{"formula": "Cd2ZrN2", "sg": "P-3m1, No. 164", "xc": "SG4", "calculated energy gap [eV]": 0.00}
{"formula": "Au2AsPSe8", "sg": "P1, No. 1", "xc": "r2SCAN+rVV10+SOC", "calculated energy gap [eV]": 1.03}
{"formula": "TiAu2Ga", "sg": "P63/mmc, No. 194", "case": "with the lattice vectors of TiPt2Ga", "xc": "HSE06", "calculated energy gap [eV]": 0.00}
{"formula": "Al2AsSb", "sg": "R3m, No. 160", "case": "under uniaxial strain of +1% in the [0001] direction", "xc": "LDA", "calculated energy gap [eV]": 0.29}
{"formula": "Ta2VN3", "sg": "Amm2", "xc": "HISS+SOC", "calculated energy gap [eV]": 0.00}
{"formula": "HfZr3Pd2", "sg": "P4mm", "case": "at 8 GPa", "xc": "PBEsol", "calculated energy gap [eV]": 0.00}
{"formula": "PdCd", "sg": "P4/mmm, No. 123", "xc": "TM", "calculated energy gap [eV]": 0.00}
{"formula": "NbRhSn", "sg": "F-43m, No. 216", "xc": "revM06", "calculated energy gap [eV]": 2.82}